Calculations on Li<sub>2</sub>Mg<sub>8</sub>Ni (C2/m) with r2SCAN yield a Bader volume averaged over Li sites of 3.9 Å³, a Bader volume averaged over Mg sites of 18.9 Å³ and a Bader volume averaged over Ni sites of 56.3 Å³.